* thermal ALD of iridium films on Ir(211) from the β-diketonate precursor Ir(acac)(CO)2 with HCOOH as the second reactant, doses: 10 Pa for 2 s then 100 Pa for 10 s, with 5 s purges, acac: acetylacetonate: a mean-field microkinetic model on r2SCAN+rVV10//rev-vdW-DF2 (worse than guessing on published processes) (remark: this model missed its lab check; every site acts as a step edge in the model; the precursor already loosens a ligand as it lands; the model has no sink for the precursor's carbon, so any that stays limits growth; no growth of Ir, with solid C favoured; that may be false, as this functional puts deposition too far uphill; not yet steady) net growth per cycle (GPC) of Ir at 100 °C 0.0091 atoms/nm², net growth per cycle (GPC) of Ir at 200 °C 0.011 atoms/nm²